Calculated properties

Calculations on K3Cu3NiF12 (potassium copper nickel fluoride) in R-3m with DFT-r2SCAN yield a formation energy of -2.32 eV per atom.